r²SCAN on r²SCAN+rVV10 geometries run on Mo(110)-(2×1)-O (θ = 1/2, 3-fold hollow sites), surface Mo atom (bonded to 2 O and 10 Mo, and to O of the adsorbate; 1.1 Å below the adsorbate-free surface's top heavy atom) beside reacted MeSO3H (split into CH3O3S (on Mo) and H (on O)), adsorbed at a surface density of 0.89 × 10¹⁴ per cm² (remark: other products may be lower) finished: Bader charge of Mo (ground state) = 0.75 e, Bader charge of Mo (with the core hole, counting its charge) = 0.29 e